{"formula": "face-centered cubic lithium metal", "xc": "r2SCAN", "remark": "not checked against measurements", "dimensionless electron–phonon coupling λ_el-ph": 0.374, "transport lambda from the Eliashberg transport spectral function, 2∫α²_trF(ω)/ω dω": 0.385, "logarithmically averaged phonon energy ħω_log [meV]": 19.1, "measured": "Li (phase not stated): electron–phonon coupling constant 0.4 (recommended thermodynamic lambda)"}